DFT results

compound  space group  case  method  total magnetic moment per cell [Bohr magnetons]  maximum site-projected spin moment [Bohr magnetons]
ordered Cd0.5Zn0.5Te  #156  manganese-on-zinc substitution (Mn_{Zn}), +2% equibiaxial strain parallel to (0001), Mn doping level 25%  DFT-PBE  5  4.144
beta-MgCl2  P-3m1  Au substituting for Mg, 1 in 9  PBE+D3(BJ)  1  0.436